cobalt aluminide (CoAl) (space group #221), 1/2[1-11](110) slip, 3% compressive strain normal to the plane, including the work done against the constant normal stress by LDA on r²SCAN geometries (remark: not checked against measurements) => unstable stacking-fault energy, also relaxed sideways 1587 mJ/m²
AuCu (space group #123), 1/2[10-1](111) slip by LDA on r²SCAN geometries (remark: not checked against measurements) => unstable stacking-fault energy, also relaxed sideways 235 mJ/m²
indium phosphide (InP) (space group #216), 1/2[110](001) slip, slip between atomic layers separated by 1.48 Å by r2SCAN meta-GGA (remark: not checked against measurements) => γ_usf with in-plane atomic positions held fixed and relaxation along the plane normal 1945 mJ/m², normalised shear displacement at the peak of the γ-line, out-of-plane relaxation only 0.5, maximum restoring stress, relaxation along the plane normal only 16.41 GPa
CuPd (space group Pm-3m), slip by 1/2[1-11] on (110) by PBEsol on r²SCAN geometries (remark: not checked against measurements) => γ_usf with in-plane atomic positions held fixed and relaxation along the plane normal 484 mJ/m², generalized stacking fault energy (GSFE) at the end of the slip path, relaxed only normal to the fault plane 158 mJ/m²